PBEsol predicts that BCCr₂Ta (Pmc2₁, #26) has an E_f of -0.1 eV/atom. r2SCAN gives AgAlRhTi (I4̄m2, #119) (using the TiCoAgAl cell parameters) an electronic density of states near the Fermi level (within about 0.2 eV) of 0.766 states/eV per atom and a mean Fermi velocity ⟨v_F⟩ of 2.811 10⁵ m/s. TM predicts that Ti3Sn (Pm-3m) (remark: doubtful) has a mean Fermi velocity ⟨v_F⟩ of 1.981 10⁵ m/s. MACE-MPA-0+D3(BJ) (machine-learned potential) predicts that AlO (P41212) has a G_H of 37.43 GPa, a VRH Young's modulus of 100.4 GPa, a C11 of 114.8 GPa, a C12 of 86.88 GPa, a C13 of 92.99 GPa and a C33 of 217.8 GPa. r2SCAN gives C₂GeHf₂Sn (I4̄m2, #119) (remark: doubtful: it includes the strain energy of another functional's geometry) an E_f of 0.3 eV/atom. PET-MAD-S 1.6 (machine-learned potential) gives BaF₁₀Sc₂Sr (C2, #5) a volume of 18 Å^3/atom. PBEsol+DMFT gives YNi4Cd (F-43m) a highest long-lived on-site d-electron moment in the paramagnetic (PM) phase of 0.113 Bohr magnetons, a largest unscreened (instantaneous) d-shell local moment of 0.997 Bohr magnetons and a mass enhancement factor of 1.625. MACE-MPA-0 (machine-learned potential) predicts that AuNa₃Te₂ (I4₁32, #214) (+2.4% [111] uniaxial strain) has a volume of 31 Å^3/atom. SCAN predicts that wolframite-type MgO₄W (P2/c, #13) (uniaxial ε_[010] = -1.5%, ε_⊥ = 0) (remark: doubtful) has a hole effective mass m_h* harmonically averaged over directions of 3.847 m0. r2SCAN+rVV10 gives Cr4AlN3 (P63/mmc) (on the lattice of Ti4AlN3) a magnetic moment per atom of 1.4 μ_B/atom. HSE06 gives Al₄As₂GaInP₄ (Cm, #8) (+4.5% [001] uniaxial strain) a calculated direct band gap of 2.185 eV. PBEsol gives ScSe (P63/mmc) a compression modulus of 91 GPa.